With r²SCAN+D3(BJ), we obtain for ScInSe₃ (space group R3m) a formation enthalpy of -1.31 eV per atom.
Calculations on Pb4Sb6S13 (space group P1) (at 1 GPa) with HSE06 yield a computed direct band gap of 1.517 eV.